Calculated properties

We ran r2SCAN on In5PAs3Sb [#160] and found that its E_form is -0.33 eV per atom.